Calculated properties

r²SCAN predicts that the (0001) surface plane of zirconium oxide (Zr<sub>3</sub>O) [R-3c] (terminated by a half layer of O, with 3 Zr beneath) has a tensile surface stress averaged over directions of 0.9 N/m.
r²SCAN predicts that the (0 0 1) surface plane of CaY<sub>2</sub>Cu<sub>3</sub> intermetallic [P4/mmm] (terminated by a half layer of Ca, with Cu beneath) has a tensile surface stress averaged over directions of 0.3 N/m.